DFT results

| Compound | System | Theory | Remark | Result |
|---|---|---|---|---|
| Zn-doped Ru(10-11) (one substitutional dopant, site 4.4 Å below the surface) | - | r2SCAN+rVV10 on rescaled rev-vdW-DF2 geometries | the same calculation in rev-vdW-DF2 missed its lab check on pure metals | Zn-for-Ru substitution energy vs. solid zinc and ruthenium 0.43 eV |
| substitutional Ta at the Al site 2.1 Å below the Al/Ru-terminated RuAl(110) surface | - | RPBE on rescaled rev-vdW-DF2 geometries | the same calculation in rev-vdW-DF2 missed its lab check on pure metals | Ta-for-Al substitution energy vs. solid tantalum and aluminum -0.52 eV; energy of segregation from the corresponding site 4.2 Å deep to this site (negative if favorable) -0.05 eV |
| Br in place of one Ti atom in the top plane of the Si/Ti-terminated C54-TiSi2(131) surface | axes a < b < c, Br relaxes off the site | r2SCAN+rVV10 on rescaled rev-vdW-DF2 geometries | the same calculation in rev-vdW-DF2 missed its lab check on pure metals; metastable, as the impurity lies lower away from the site | incorporation energy of Br in place of Ti (Br supplied by gaseous HBr minus ½ H<sub>2</sub>, displaced atom going to crystalline Ti) 0.45 eV |
| substitutional Ge at the Co site 3.8 Å below the Co/Si-terminated CoSi<sub>2</sub>(110) surface | - | r2SCAN+rVV10 on rescaled rev-vdW-DF2 geometries | the same calculation in rev-vdW-DF2 missed its lab check on pure metals | E<sub>sub</sub> (Ge from Ge(s), Co to FM Co(s)) 2.37 eV |
| Zr in place of one Si atom 4.4 Å below the Si-terminated tetragonal WSi2(112) surface | - | rev-vdW-DF2 | this method missed its lab check on pure metals | Zr-for-Si substitution energy vs. solid zirconium and silicon 1.31 eV |
| Al-terminated NiAl(100) surface with one Al atom at 2.9 Å depth replaced by F | F relaxes off the site | BEEF-vdW on rescaled rev-vdW-DF2 geometries | the same calculation in rev-vdW-DF2 missed its lab check on pure metals; the clean slab may be magnetic | incorporation energy of F in place of Al (F supplied by gaseous HF minus ½ H<sub>2</sub>, displaced atom going to crystalline Al) 2.65 eV |
| substitutional Br at the Si site 3.4 Å below the Si/Ti-terminated TiSi(210) surface | axes b < c < a | r2SCAN+rVV10 on rescaled rev-vdW-DF2 geometries | the same calculation in rev-vdW-DF2 missed its lab check on pure metals | incorporation energy of Br in place of Si (Br supplied by gaseous HBr minus ½ H<sub>2</sub>, displaced atom going to crystalline Si) 3.10 eV; energy of segregation from the corresponding site 5.0 Å deep to this site (negative if favorable) -0.17 eV |
| H_Ir substitutional defect in the outermost plane of the stepped Ir(211) facet | H sits at the side of the vacancy, whose formation is included | r2SCAN+rVV10 on rescaled rev-vdW-DF2 geometries | the same calculation in rev-vdW-DF2 missed its lab check on pure metals | defect formation energy of substitutional H at Ir site, referenced to gaseous ½ H<sub>2</sub> and elemental solid Ir -0.38 eV; energy of segregation from the corresponding site 4.6 Å deep to this site (negative if favorable) -2.32 eV |